Task: estimate the mBEEF result for ZrInSn (Cmcm) (remark: doubtful: it includes the strain energy of another functional's geometry).
Answer: E_f -0.5 eV per atom

Task: estimate the r2SCAN result for Al5InAsSb5 (P3m1) (biaxially strained by -1.5% in the (11-20) plane) (remark: without LO-TO splitting).
Answer: top zone-centre optical mode 370 1/cm

Q: What does PBEsol give for Zn2Cd2MgTe5 (I-4m2) (remark: doubtful)?
A: The static relative permittivity is 11.

Q: What does PBEsol give for TiNb4 (C2/m)?
A: The B0 is 169 GPa.

Q: What does MACE-MPA-0 (machine-learned potential) give for CuPt2Ta (Pmmm)?
A: The lowest q = 0 optical phonon frequency ν_opt (minus sign if imaginary) is 89.02 1/cm.

Q: What does optPBE-vdW give for SnPdSc (P6_3mc) (remark: doubtful)?
A: The electronic density of states near the Fermi level (within about 0.2 eV) is 0.830 states/eV per atom.

Q: What does HSE06 give for CuAg (I4_1/amd)?
A: The calculated E_gap is 0.0 eV.

Q: What does SevenNet-0 (machine-learned potential) give for NiPtGeSi (Pmm2) (under 5 GPa)?
A: The lowest q = 0 optical phonon frequency ν_opt (minus sign if imaginary) is 106.3 1/cm.

Task: estimate the PBEsol result for ScHfB4 (P6/mmm) (remark: without LO-TO splitting).
Answer: top zone-centre optical mode 830 1/cm

Q: What does r2SCAN give for CuAgSr2Se4 (C2/m)?
A: The lowest q = 0 optical phonon frequency ν_opt (minus sign if imaginary) is 10.57 1/cm.

Q: What does MACE-MPA-0 (machine-learned potential) give for Pt7Hf (Fm-3m)?
A: The cell volume per atom is 16 Å3/atom.

Task: estimate the r2SCAN+D3(BJ)-ATM result for SnInAlSrO6 (R3).
Answer: lowest q = 0 optical phonon frequency ν_opt (minus sign if imaginary) 133.8 1/cm, ⟨ε∞⟩ 3.861, static refractive index n(0) averaged over directions 1.965 and Δn (ne − no) -0.015

Task: estimate the TASK result for PbSrSeO6 (P312) (lattice fixed to that of SrPbTeO6).
Answer: calculated minimum direct band gap 2.166 eV

Task: estimate the PET-OMAD-S (machine-learned potential) result for A15 Cr3Ge (biaxially strained by -1% in the (001) plane).
Answer: lowest q = 0 optical phonon frequency ν_opt (minus sign if imaginary) 159.0 1/cm

Task: estimate the PET-MAD-S 1.6 (machine-learned potential) result for La4N2S3 (C2/c).
Answer: cell volume per atom 24 Å3/atom

Q: What does PET-MAD-S 1.6 (machine-learned potential) give for Y2In2S (R-3m) (-1% biaxial strain in the (0001) plane) (remark: without LO-TO splitting)?
A: The top zone-centre optical mode is 323 1/cm.